Q: What does r2SCAN meta-GGA give for orthorhombic CaPtGe [#62] (face: (1 0 1))?
A: The {101} Wulff area fraction is 45 %.